Q: What does HSEsol+SOC give for BaO3 (010) in Aea2, no. 41 (10.7 Å thick)?
A: The electron affinity is 1.03 eV.

Q: What does AM05 give for a neutral chromium-site vacancy (v_Cr) in V6CrGe in Pm-3, no. 200 (32 atoms per supercell, pure elements as reference) (remark: doubtful: it includes the strain energy of another functional's geometry)?
A: The formation energy E_f is 2.96 eV.

Q: What does r2SCAN give for a (001)-oriented film of Mg4PdBi (ca. 10 Å thick, in the ordered crystal's own setting, outermost Mg sites occupied by Zn)?
A: The work function φ is 3.86 eV.

Q: What does HSE06 give for a neutral arsenic self-interstitial (As_i) in SrSbAsO6 in P312, no. 149 (27-atom supercell)?
A: The theoretical largest energy gap near the Fermi level is 1.597 eV, the theoretical E_LUMO − E_HOMO is 1.597 eV, the total spin magnetic moment of the cell is 1 μ_B and the max. atomic spin moment ms is 0.146 μ_B.

Task: estimate the r2SCAN result for BeCd4S5 in I-4, no. 82.
Answer: atomic volume 22.7 Å³/atom

Q: What does PBEsol give for the (11-20) surface of Fe2CoNi in R3m (6.2 Å film) (remark: doubtful: the cells may differ in a second way, such as a distortion that only some of them made, so their differences needn't come from the stated change)?
A: The specific surface energy is 2.70 J/m².

Task: estimate the PBEsol result for HfCo2Ni2Ga3 in P-4m2, no. 115 (remark: doubtful: the cell and its end members may not have kept one structure).
Answer: mixing enthalpy with respect to P4/mmm HfCo4Ga3 and P4/mmm HfNi4Ga3 19.39 meV atom⁻¹

Task: estimate the HSE03 result for BaSrPdAl (11-20) in R3m, no. 160 (4.4 Å thick) (remark: doubtful).
Answer: average DOS within approximately ±0.2 eV of the Fermi level 0.743 states/eV per atom

Task: estimate the WC result for the (101) surface of LaCoSb2 in P4/nmm (11.9 Å film).
Answer: net magnetic moment μ 0.13 Bohr magnetons per atom

Task: estimate the r2SCAN result for Sr2Si2S3O3 in Fmmm, no. 69.
Answer: mass density 4.217 g/cm3, average nearest-neighbour interatomic distance 2.195 Å, lattice parameter a 7.105 Å, b 8.771 Å, lattice parameter c 9.495 Å and average distance from O to its 2 nearest neighbors 1.852 Å

Task: estimate the r2SCAN result for the (001) surface of Sc3As2S in Immm (11.3 Å film).
Answer: work function φ 4.07 eV

Task: estimate the r2SCAN result for a manganese dopant on a titanium site (MnTi) in TiTaAlC in P-6m2, no. 187 (substitution level 1/8).
Answer: substitutional energy 1.82 eV

Task: estimate the MS0 result for Hf2CoNi2Si4 in P3m1, no. 156.
Answer: average DOS within approximately ±0.4 eV of the Fermi level 0.504 states/eV per atom

Q: What does optB86b-vdW give for SrPtPoO6 in P312, no. 149?
A: The effective mass of electrons is 0.94 m₀.

Task: estimate the r2SCAN+rVV10 result for a neutral interstitial carbon atom (C_i) in Mg4SnSb in P4/mmm, no. 123 (48-atom supercell).
Answer: average DOS within approximately ±0.4 eV of the Fermi level 0.330 states/eV per atom

Task: estimate the WC result for the (100) surface of Sc3Pd7 in C2/m (21.1 Å film) (remark: doubtful: it includes the strain energy of another functional's geometry).
Answer: specific surface energy 1.68 J/m²